When an O atom (bonded to 2 In and 2 Zn; 3.40 Å from the defect) at an O vacancy holding two H (charge +2; as one H on metal and a hydroxyl; the missing O was bonded to 3 In and 1 Zn; nearest metals Zn at 1.9 Å, In at 2.1 Å, In at 2.2 Å, Ga at 3.7 Å and In at 3.8 Å) in a-In–Ga–Zn–O with cation ratio In:Ga:Zn = 2:1:2 is calculated with r²SCAN (remark: not checked against measurements; a learned potential made the glass; without the cell's charged background, about 0.2 eV higher per unit of positive charge; with the core hole its sign may differ), the initial-state ΔBE(O 1s) vs. the O mean in the defect-free film is 0.30 eV and the initial-state ΔBE(O 1s) vs. the same atom without the defect is 0.07 eV.
When an O atom (bonded to 2 In and 2 Zn; 3.31 Å from the defect) at an O vacancy (charge 0; the missing O was bonded to 1 In and 2 Zn; nearest metals Zn at 1.4 Å, Zn at 1.7 Å, In at 1.9 Å, Zn at 3.4 Å and Zn at 3.5 Å) in amorphous In-Zn oxide (In:Zn = 1:1) is calculated with r²SCAN (remark: not checked against measurements; a learned potential made the glass; with the core hole its sign may differ), the initial-state ΔBE(O 1s) vs. the O mean in the defect-free film is 0.14 eV and the initial-state ΔBE(O 1s) vs. the same atom without the defect is 0.02 eV.
We ran r²SCAN on an O atom (bonded to 3 Ga; 2.96 Å from the defect) at an O vacancy holding one H (charge -1; as H on metal; the missing O was bonded to 3 Ga; nearest metals Ga at 1.8 Å, Ga at 1.8 Å, Ga at 1.9 Å, Zn at 3.6 Å and Ga at 3.6 Å) in a-GaZnO (Ga:Zn = 5:1) (remark: not checked against measurements; a learned potential made the glass; metals trap two of the electrons; without the cell's charged background, about 0.2 eV higher per unit of positive charge; with the core hole its sign may differ) and found that its initial-state ΔBE(O 1s) vs. the O mean in the defect-free film is -0.17 eV and its initial-state ΔBE(O 1s) vs. the same atom without the defect is -0.58 eV.
We ran r²SCAN on an O atom (bonded to 2 In and 2 Zn; 3.11 Å from the defect) at an O vacancy holding two H (charge +2; as one H on metal and a hydroxyl; the missing O was bonded to 1 In and 3 Zn; nearest metals In at 1.9 Å, Zn at 2.2 Å, Zn at 2.2 Å, Zn at 2.3 Å and In at 3.3 Å) in a-InZnO (In:Zn = 1:3) (remark: not checked against measurements; a learned potential made the glass; without the cell's charged background, about 0.2 eV higher per unit of positive charge; with the core hole its sign may differ) and found that its initial-state ΔBE(O 1s) vs. the O mean in the defect-free film is 0.53 eV and its initial-state ΔBE(O 1s) vs. the same atom without the defect is 0.01 eV.
We ran r²SCAN on an O atom (bonded to 4 In; 3.29 Å from the defect) at interstitial H (charge +1; as a hydroxyl; nearest metals Zn at 2.5 Å, In at 2.8 Å, In at 2.9 Å, In at 2.9 Å and In at 3.0 Å) in a-In–Ga–Zn–O with cation ratio In:Ga:Zn = 10:1:1 (remark: not checked against measurements; a learned potential made the glass; without the cell's charged background, about 0.2 eV higher per unit of positive charge; with the core hole its sign may differ) and found that its initial-state ΔBE(O 1s) vs. the O mean in the defect-free film is -0.10 eV and its initial-state ΔBE(O 1s) vs. the same atom without the defect is 0.14 eV.
When an O atom (bonded to 1 In and 2 Zn; to 2 In and 2 Zn without the defect; 3.93 Å from the defect) at an O vacancy holding one H (charge -1; as H on metal; the missing O was bonded to 4 In; nearest metals In at 2.0 Å, In at 2.2 Å, In at 2.3 Å, In at 2.6 Å and Zn at 3.5 Å) in a-InZnO (In:Zn = 2:1) is calculated with r²SCAN (remark: not checked against measurements; a learned potential made the glass; it may ionize in a larger cell; metals trap two of the electrons, and in HSE06 such forms are almost never as stable as charge +1; without the cell's charged background, about 0.2 eV higher per unit of positive charge; with the core hole its sign may differ), the initial-state ΔBE(O 1s) vs. the O mean in the defect-free film is -0.11 eV and the initial-state ΔBE(O 1s) vs. the same atom without the defect is -0.34 eV.
We ran r²SCAN on an O atom (bonded to 2 In and 1 Zn; 2.95 Å from the defect) at interstitial H (charge -1; as a hydroxyl; nearest metals In at 2.5 Å, In at 2.6 Å, Ga at 2.6 Å, In at 2.6 Å and In at 2.8 Å) in a-In–Ga–Zn–O with cation ratio In:Ga:Zn = 3:2:1 (remark: not checked against measurements; a learned potential made the glass; it may ionize in a larger cell; metals trap two of the electrons, and in HSE06 such forms are almost never as stable as charge +1; without the cell's charged background, about 0.2 eV higher per unit of positive charge; with the core hole its sign may differ) and found that its initial-state ΔBE(O 1s) vs. the O mean in the defect-free film is -0.18 eV and its initial-state ΔBE(O 1s) vs. the same atom without the defect is 0.04 eV.
When an O atom (bonded to 3 In and 1 Zn; 2.71 Å from the defect) at an O vacancy holding one H (charge -1; as H on metal; the missing O was bonded to 3 In and 1 Zn; nearest metals In at 2.0 Å, In at 2.1 Å, Zn at 2.4 Å, Zn at 3.2 Å and Zn at 3.2 Å) in a-In–Ga–Zn–O with cation ratio In:Ga:Zn = 2:1:3 is calculated with r²SCAN (remark: not checked against measurements; a learned potential made the glass; it may ionize in a larger cell; metals trap two of the electrons, and in HSE06 such forms are almost never as stable as charge +1; includes a lasting rearrangement of the glass; without the cell's charged background, about 0.2 eV higher per unit of positive charge; with the core hole its sign may differ), the initial-state ΔBE(O 1s) vs. the O mean in the defect-free film is -0.30 eV and the initial-state ΔBE(O 1s) vs. the same atom without the defect is -0.31 eV.
We ran r²SCAN on an O atom (bonded to 1 Ga and 3 Zn; 3.41 Å from the defect) at an O vacancy (charge 0; the missing O was bonded to 2 Ga and 1 Zn; nearest metals Zn at 1.5 Å, Ga at 1.9 Å, Ga at 2.4 Å, Ga at 2.9 Å and Zn at 3.2 Å) in amorphous Ga-Zn oxide (Ga:Zn = 1:2) (remark: not checked against measurements; a learned potential made the glass; includes a lasting rearrangement of the glass; with the core hole its sign may differ) and found that its initial-state ΔBE(O 1s) vs. the O mean in the defect-free film is 0.01 eV and its initial-state ΔBE(O 1s) vs. the same atom without the defect is 0.08 eV.
We ran r²SCAN on an O atom (bonded to 1 In and 2 Ga; 3.82 Å from the defect) at an O vacancy holding one H (charge -1; as H on metal; the missing O was bonded to 1 In and 2 Ga; nearest metals Ga at 1.3 Å, Ga at 1.8 Å, In at 2.4 Å, Ga at 3.1 Å and Ga at 3.6 Å) in amorphous In-Ga oxide (In:Ga = 1:5) (remark: not checked against measurements; a learned potential made the glass; the structure isn't a minimum in HSE06; it may ionize in a larger cell; metals trap two of the electrons, and in HSE06 such forms are almost never as stable as charge +1; without the cell's charged background, about 0.2 eV higher per unit of positive charge; with the core hole its sign may differ) and found that its initial-state ΔBE(O 1s) vs. the O mean in the defect-free film is -0.10 eV and its initial-state ΔBE(O 1s) vs. the same atom without the defect is -0.18 eV.
When an O atom (bonded to 1 In, 1 Ga and 2 Zn; 2.92 Å from the defect) at interstitial H (charge -1; as a hydroxyl; nearest metals Ga at 2.4 Å, Zn at 2.4 Å, In at 2.7 Å, Ga at 3.0 Å and Ga at 3.0 Å) in a-In–Ga–Zn–O with cation ratio In:Ga:Zn = 1:3:2 is calculated with r²SCAN (remark: not checked against measurements; a learned potential made the glass; metals trap two of the electrons, and in HSE06 such forms are almost never as stable as charge +1; without the cell's charged background, about 0.2 eV higher per unit of positive charge; with the core hole its sign may differ), the initial-state ΔBE(O 1s) vs. the O mean in the defect-free film is 0.30 eV and the initial-state ΔBE(O 1s) vs. the same atom without the defect is 0.01 eV.
We ran r²SCAN on an O atom (bonded to 1 In and 2 Zn; 3.86 Å from the defect) at an O vacancy with one H 2.3 Å away (charge +1; as H on metal; the missing O was bonded to 1 In, 1 Ga and 1 Zn; the metals nearest to the vacant site are In at 2.1 Å, Zn at 2.4 Å, Ga at 3.3 Å, In at 3.5 Å and Zn at 3.7 Å) in amorphous InGaZnO4 with a low mass density of 5.24 g cm⁻³ (remark: not checked against measurements; a learned potential made the glass; includes a lasting rearrangement of the glass; without the cell's charged background, about 0.2 eV higher per unit of positive charge; with the core hole its sign may differ) and found that its initial-state ΔBE(O 1s) vs. the O mean in the defect-free film is -0.62 eV and its initial-state ΔBE(O 1s) vs. the same atom without the defect is -0.05 eV.
We ran r²SCAN on an O atom (bonded to 1 In and 3 Zn; 3.98 Å from the defect) at an O vacancy holding one H (charge -1; as H on metal; the missing O was bonded to 4 Zn; nearest metals Zn at 1.8 Å, Zn at 1.9 Å, Zn at 2.1 Å, Zn at 2.1 Å and Ga at 3.5 Å) in a-In–Ga–Zn–O with cation ratio In:Ga:Zn = 5:1:6 (remark: not checked against measurements; a learned potential made the glass; it may ionize in a larger cell; metals trap two of the electrons, and in HSE06 such forms are almost never as stable as charge +1; without the cell's charged background, about 0.2 eV higher per unit of positive charge; with the core hole its sign may differ) and found that its initial-state ΔBE(O 1s) vs. the O mean in the defect-free film is 0.11 eV and its initial-state ΔBE(O 1s) vs. the same atom without the defect is -0.30 eV.
We ran r²SCAN on an O atom (of a hydroxyl; neighbours Ga at 1.93 Å (which has 4 O), Zn at 2.06 Å (4 O), In at 2.31 Å (6 O); H at 0.982 Å; 0.98 Å from the defect) at interstitial H (charge +1; as a hydroxyl; nearest metals Ga at 2.4 Å, Zn at 2.5 Å, Ga at 2.7 Å, Zn at 2.8 Å and In at 2.9 Å) in a-In–Ga–Zn–O with cation ratio In:Ga:Zn = 1:1:2 (remark: not checked against measurements; a learned potential made the glass; without the cell's charged background, about 0.2 eV higher per unit of positive charge; with the core hole its sign may differ) and found that its initial-state ΔBE(O 1s) vs. the O mean in the defect-free film is 1.64 eV and its initial-state ΔBE(O 1s) vs. the same atom without the defect is 2.03 eV.
When an O atom (bonded to 1 Ga and 3 Zn; 3.11 Å from the defect) at interstitial H (charge -1; as a hydroxyl; nearest metals Zn at 2.4 Å, Zn at 2.5 Å, Zn at 2.5 Å, Zn at 2.8 Å and Zn at 3.1 Å) in amorphous Ga-Zn oxide (Ga:Zn = 1:5) is calculated with r²SCAN (remark: not checked against measurements; a learned potential made the glass; it may ionize in a larger cell; metals trap two of the electrons, and in HSE06 such forms are almost never as stable as charge +1; without the cell's charged background, about 0.2 eV higher per unit of positive charge; with the core hole its sign may differ), the initial-state ΔBE(O 1s) vs. the O mean in the defect-free film is 0.32 eV and the initial-state ΔBE(O 1s) vs. the same atom without the defect is -0.02 eV.
We ran r²SCAN on an O atom (bonded to 1 In and 2 Ga; 3.08 Å from the defect) at an O vacancy holding two H (charge 0; as two H on metals; the missing O was bonded to 1 In and 2 Ga; nearest metals Ga at 2.0 Å, Ga at 2.2 Å, In at 2.3 Å, Ga at 2.8 Å and Ga at 3.5 Å) in a-InGaO (In:Ga = 1:2) (remark: not checked against measurements; a learned potential made the glass; with the core hole its sign may differ) and found that its initial-state ΔBE(O 1s) vs. the O mean in the defect-free film is -0.47 eV and its initial-state ΔBE(O 1s) vs. the same atom without the defect is 0.03 eV.